Calculated properties

Crystal & Space group & System & Theory & Remark & net spin moment [μB per atom] \\
\hline
MnFe2CoNi2 & P4mm & (110) surface, 3.5 Å film & HSEsol & - & 2.36 \\
Fe3Ga2(11-20) & No. 166 & slab thickness = 6.1 Å & HSE06 & doubtful: the cells may be in different spin or electronic states, so their differences needn't come from the stated change & 1.67 \\
Mg2InRu3Co6C3 & No. 12 & - & r2SCAN & - & 0.35 \\
CrAu8Ag2 & No. 2 & - & r2SCAN & not the ground state & 0.38 \\
KRbCo4Se4 & No. 65 & - & PBEsol+SOC & - & 0.34 \\
Mn3Co5Ni2(110) & No. 123 & slab thickness = 6.9 Å & HSE06 & not the ground state & 2.35 \\
HfVS2Se2 & No. 6 & - & vdW-DF2 & - & 0.18 \\
PrMnSi & No. 129 & - & r2SCAN+SOC & - & 1.49 \\
GdNbO4 & C2/c & (010) surface, 16.5 Å film & PBEsol & - & 1.17 \\
CuS2C2O6F6 & No. 2 & - & r2SCAN+D4 & - & 0.06 \\
Eu5Pd2(001) & No. 15 & slab thickness = 7.6 Å & r2SCAN & - & 5.26 \\
FePd8Ni2 & No. 12 & - & HSE06 & - & 0.76 \\
Fe12Ga3Ge & No. 44 & - & r2SCAN & - & 1.81 \\
SrFe2P2(101) & No. 139 & slab thickness = 7.1 Å & PBEsol & - & 0.34 \\
CoPt & - & (001) film, about 7 Å thick, with Pd for the outermost Pt & r2SCAN+SOC & - & 1.10 \\
HfTaNb2Ni4Si8 & No. 107 & - & HSE03 & - & 0.17 \\
CeAgGe(11-20) & No. 186 & slab thickness = 6.7 Å & PBEsol+SOC & - & 0.25 \\
BaTiNiAs2(100) & No. 119 & slab thickness = 10.0 Å & PBEsol & - & 0.05 \\
ScMnSi & - & thin (100)-oriented layer, thickness: approx. 8 Å, indexing: ordered cell, substitution: V for outermost Mn & SOGGA & - & 0.07 \\
KMnCl3 & P4/mbm & (100) surface, 3.4 Å film & HSE06 & not the ground state & 1.00 \\
TiMn2Al & No. 225 & - & TM & doubtful & 0.74 \\
Mg2ZnNiO4 & Cmmm & - & vdW-DF-cx+U+SOC & not the ground state & 0.25 \\
AmP(001) & No. 225 & slab thickness = 16.8 Å & PBEsol+SOC & - & 2.81 \\
MnAu5Cu6(001) & No. 71 & slab thickness = 5.9 Å & r2SCAN & - & 0.36 \\
EuPdGe3 & No. 107 & - & HISS & - & 1.39 \\
Hf4CrN4 & No. 87 & - & HSE03 & - & 0.21 \\
Cu5Co3Ni6 & Cm & - & PBEsol & - & 0.54 \\
CmAs & - & thin (001)-oriented layer, ~12 Å thick, outermost Cm replaced by Er & HSE06 & - & 2.50 \\
Sc2V3O8 & No. 12 & - & PBEsol & - & 0.38 \\
NdNi2P2 & No. 139 & - & MS-PBEl & doubtful: the cell isn't fully relaxed & 0.62 \\
CrFeSb4(110) & No. 10 & slab thickness = 11.1 Å & HSE06 & - & 1.00 \\
CoCu2 & P-6m2 & (11-20) surface, 4.9 Å film & HSEsol & - & 0.68 \\